formula & symmetry & functional & result \\
\hline
BaAu4In2Ga & R-3m & DFT-r2SCAN & unscreened Drude plasma energy 4.96 eV; minimum Drude plasma frequency over polarization directions 2.28 eV; energy of the lowest plasmon mode 10.41 eV; −ε$_1$/ε$_2$ at 633 nm 0.38; percentage of solar radiation absorbed by an opaque slab 31 %; visible light transmittance of a 10 nm film 19 % \\
A-site-ordered perovskite LaCu$_3$Mn$_4$O$_{12}$ & - & r²SCAN+U & unscreened Drude plasma energy 2.05 eV; percentage of solar radiation absorbed by an opaque slab 75 %; visible light transmittance of a 10 nm film 70 %; mean ε2 over 800–2500 nm (interband only, no Drude term) 2.5 \\
ordered Hf$_{0.5}$Zr$_{0.5}$CuGe$_2$ & No. 99 & DFT-r2SCAN & unscreened Drude plasma energy 4.69 eV; minimum Drude plasma frequency over polarization directions 3.64 eV; energy of the lowest plasmon mode 17.87 eV; percentage of solar radiation absorbed by an opaque slab 42 %; visible light transmittance of a 10 nm film 20 %; width of the photon-energy range with hyperbolic dispersion 0.00 eV \\
Y$_2$TaMnSi$_2$ & No. 115 & DFT-r2SCAN & unscreened Drude plasma energy 2.25 eV; minimum Drude plasma frequency over polarization directions 2.11 eV; energy of the lowest plasmon mode 16.19 eV; percentage of solar radiation absorbed by an opaque slab 51 %; visible light transmittance of a 10 nm film 30 %; width of the photon-energy range with hyperbolic dispersion 0.00 eV \\